DFT results

compound  space group  method  states at the Fermi level [per eV per atom]
Sm3Rh4Sn13  Pm-3n  r²SCAN  0.32